Calculated properties

| compound | case | method | remark | result |
|---|---|---|---|---|
| amorphous oxide of In and Zn in the atomic ratio 1:3 | Zn atom (bonded to 5 O; 3.18 Å from the defect) at an O vacancy holding one H (charge -1; as H on metal; the missing O was bonded to 1 In and 3 Zn; nearest metals Zn at 1.9 Å, Zn at 2.0 Å, Zn at 2.1 Å, In at 2.2 Å and Zn at 3.1 Å) | r²SCAN | such values missed their lab check; a learned potential made the glass; it may ionize in a larger cell; metals trap two of the electrons, and in HSE06 such forms are almost never as stable as charge +1 | quadrupole coupling C_Q of ⁶⁷Zn 20.4 MHz; field-gradient asymmetry η 0.47 |
| amorphous In-Ga-Zn oxide (In:Ga:Zn = 2:1:3) | Zn atom (bonded to 4 O; 2.99 Å from the defect) at an O vacancy holding one H (charge -1; as H on metal; the missing O was bonded to 2 In, 1 Ga and 1 Zn; nearest metals In at 1.8 Å, In at 2.2 Å, Ga at 2.4 Å, Zn at 2.8 Å and Zn at 3.4 Å) | LAK on r2SCAN geometries | such values missed their lab check; a learned potential made the glass; it may ionize in a larger cell; metals trap two of the electrons, and in HSE06 such forms are almost never as stable as charge +1; includes a lasting rearrangement of the glass | quadrupole coupling C_Q of ⁶⁷Zn 24.4 MHz |
| InGaZnO$_4$ (amorphous, quench rate = 270 K/ps) | Zn atom (neighbours O at 1.93, 1.98, 2.02 and 2.11 Å; nearest metal Ga at 2.75 Å; 2.3 Å from the defect) at interstitial H (charge +1; as a hydroxyl; nearest metals Zn at 2.3 Å, Zn at 2.6 Å, In at 2.7 Å, Ga at 2.7 Å and Zn at 2.7 Å) | LAK on r2SCAN geometries | such values missed their lab check; a learned potential made the glass | quadrupole coupling C_Q of ⁶⁷Zn 21.7 MHz; field-gradient asymmetry η 0.67 |
| amorphous oxide of Ga and Zn in the atomic ratio 1:2 | Zn atom (bonded to 3 O and 1 H; to 4 O without the defect; 1.90 Å from the defect) at an O vacancy holding one H (charge +1; as H on metal; the missing O was bonded to 1 Ga and 2 Zn; nearest metals Ga at 1.7 Å, Zn at 2.0 Å, Zn at 2.1 Å, Ga at 3.0 Å and Zn at 3.4 Å) | LAK on r2SCAN geometries | such values missed their lab check; a learned potential made the glass | quadrupole coupling C_Q of ⁶⁷Zn -38.1 MHz |
| amorphous In-Zn oxide (In:Zn = 1:5) | Zn atom (bonded to 4 O; 1.98 Å from the defect) at an O vacancy with one H 4.0 Å away (charge -1; as H on metal; the missing O was bonded to 4 Zn; the metals nearest to the vacant site are In at 1.9 Å, Zn at 2.0 Å, Zn at 2.0 Å, Zn at 2.0 Å and In at 3.2 Å) | r²SCAN | such values missed their lab check; a learned potential made the glass; it may ionize in a larger cell; metals trap two of the electrons, and in HSE06 such forms are almost never as stable as charge +1 | quadrupole coupling C_Q of ⁶⁷Zn -15.8 MHz; field-gradient asymmetry η 0.68 |
| amorphous In-Zn oxide (In:Zn = 1:2) | Zn atom (bonded to 4 O; 3.34 Å from the defect) at interstitial H (charge -1; as H on metal; nearest metals Zn at 1.7 Å, Zn at 2.0 Å, In at 2.0 Å, In at 2.8 Å and Zn at 3.3 Å) | r²SCAN | such values missed their lab check; a learned potential made the glass; it may ionize in a larger cell; usually not the lowest form at this charge | quadrupole coupling C_Q of ⁶⁷Zn 13.1 MHz; field-gradient asymmetry η 0.88 |
| amorphous In-Ga-Zn oxide (In:Ga:Zn = 1:3:6) | Zn atom (bonded to 4 O; 3.58 Å from the defect) at interstitial H (charge -1; as H on metal; nearest metals Ga at 1.6 Å, Ga at 2.0 Å, Ga at 2.9 Å, In at 3.0 Å and Zn at 3.3 Å) | HSE06 on r2SCAN geometries | such values missed their lab check; a learned potential made the glass; usually not the lowest form at this charge | quadrupole coupling C_Q of ⁶⁷Zn 9.8 MHz |
| amorphous oxide of Ga and Zn in the atomic ratio 2:1 | Zn atom (neighbours O at 1.86, 2.00, 2.09 and 2.29 Å; nearest metal Ga at 2.85 Å; 3.85 Å from the defect) at an O vacancy (charge +2; the missing O was bonded to 2 Ga and 2 Zn; nearest metals Ga at 2.1 Å, Ga at 2.3 Å, Zn at 2.4 Å, Zn at 2.7 Å and Ga at 3.6 Å) | LAK on r2SCAN geometries | such values missed their lab check; a learned potential made the glass; the sign means little, as η is near 1 | quadrupole coupling C_Q of ⁶⁷Zn -35.1 MHz; field-gradient asymmetry η 0.91 |